Calculated properties

[MS-B86bl] SrAuAs in P-6m2, (11-20) surface, 11.0 Å film: theoretical band gap = 0.0 eV
[HSE06 hybrid DFT] tetragonal GeSc2Te4(100) in I-4m2, no. 119, 8.8 Å slab: theoretical band gap = 1.2 eV
[r2SCAN meta-GGA] FeCo2Ni in R3m: theoretical band gap = 0.0 eV
[HSE06 hybrid DFT] monoclinic La3Pt4Ge2(010) in C2/m, no. 12, 6.5 Å slab: theoretical band gap = 0.0 eV
[HSE06 hybrid DFT] orthorhombic WRuCuNi in Pmmm, no. 47: theoretical band gap = 0.0 eV
[HSE06 hybrid DFT] Ti3Mo2Zn, (101)-oriented slab, ~9 Å thick ({310} of the parent cubic lattice), outermost Ti replaced by V: theoretical band gap = 0.0 eV
[rev-vdW-DF2] rhombohedral CsRb2Au3Sb2 in R-3m, no. 166: theoretical band gap = 1.1 eV
[HSEsol] okayamalite (Ca2B2SiO7), (100)-oriented surface, 10.6 Å slab: theoretical band gap = 6.2 eV
[HSE06 hybrid DFT] hcp Ru in P63/mmc: theoretical band gap = 0.0 eV [lab value: band gap 0 eV (hexagonal, a metal, no gap)]
[HISS] monoclinic NiCuS4 in C2/c, no. 15, atomically thin sheet, 1 ML (remark: doubtful: the k-points may have missed a band edge, or a crossing of bands): theoretical band gap = 0.2 eV
[HSE06 hybrid DFT] tetragonal VMoRu(110) in P4/nmm, no. 129, 8.5 Å slab: theoretical band gap = 0.0 eV
[HISS+SOC] GaAl3P3As, (11-20)-oriented slab, ca. 10 Å thick, in the ordered crystal's own setting, outermost As sites occupied by N: theoretical band gap = 2.8 eV
[r2SCAN+rVV10] cubic HfNiGe(110) in F-43m, no. 216, 10.2 Å slab: theoretical band gap = 0.0 eV
[HSE06 hybrid DFT] monoclinic Ni5Co5Cu in Cm, no. 8: theoretical band gap = 0.0 eV
[r2SCAN+SOC] hexagonal PtCu3(0001) in P63/mmc, no. 194, 8.4 Å slab: theoretical band gap = 0.0 eV [lab value: bulk PtCu3 (disordered fcc (A1), Fm-3m): band gap 0 eV (metallic, no gap)]
[r2SCAN meta-GGA] monoclinic ScInGa2Al3N7 in Cm, no. 8: theoretical band gap = 2.5 eV
[BEEF-vdW] monoclinic LaY2Fe2Ni7 in C2, no. 5: theoretical band gap = 0.0 eV
[HSE06 hybrid DFT] tetragonal TiWCu(100) in P4/nmm, no. 129, 6.3 Å slab: theoretical band gap = 0.0 eV
[HSE06 hybrid DFT] Ba3SrCu2As2O2 in Pm: theoretical band gap = 1.3 eV
[DFT-LDA] tetragonal YAu2(001) in I4/mmm, no. 139, 4.5 Å slab: theoretical band gap = 0.0 eV
[HISS] tetragonal RbLi2F3(100) in I4/mmm, no. 139, 3.9 Å slab: theoretical band gap = 8.4 eV
[HSE06 hybrid DFT] PrSF in P4/nmm, (100) surface, 5.8 Å film: theoretical band gap = 2.5 eV [lab value: bulk PrSF (tetragonal, PbFCl type, P4/nmm): optical gap 2.6 eV (diffuse reflectance)]
[MS-B86bl] tetragonal Mg2RhAu(110) in P4/mmm, no. 123, 13.7 Å slab: theoretical band gap = 0.0 eV
[HISS] monoclinic HgZn4S3Te2(010) in Cm, no. 8, 4.1 Å slab: theoretical band gap = 3.5 eV
[optB88-vdW] cubic Ca2PtPd(110) in Fm-3m, no. 225, 4.9 Å slab: theoretical band gap = 0.0 eV
[HSEsol] monoclinic CaAuBiSe3(010) in P21/m, no. 11, 4.0 Å slab: theoretical band gap = 2.0 eV
[r2SCAN-L] monoclinic Nb2ReWSe8 in Cm, no. 8: theoretical band gap = 0.0 eV
[HSE12] rhombohedral Co3AgPd2Sb6 in R-3, no. 148: theoretical band gap = 0.0 eV
[AM05] trigonal TiRu3Al2 in P-3m1, no. 164: theoretical band gap = 0.0 eV
[HSE06+D3(BJ)] CaSb2O4 in C2/m, sheet, 2 layers: theoretical band gap = 3.7 eV
[DFT (PBEsol)] tetragonal TaNb2W3(110) in P4/mmm, no. 123, 6.8 Å slab: theoretical band gap = 0.0 eV
[DFT (PBEsol)] tetragonal Fe2Al(001) in I41/amd, no. 141, 16.7 Å slab: theoretical band gap = 0.0 eV